Crystal  Case  Functional  Remark  Solute binding energy at the most stable site relative to a substitutional site in bulk Ru, negative if bound [eV]
nickel impurity at the (11-24)[1-100] symmetric tilt boundary in hexagonal close-packed ruthenium  area per solute atom of 0.65 nm²  DFT (r2SCAN)  this method missed its lab check  -0.37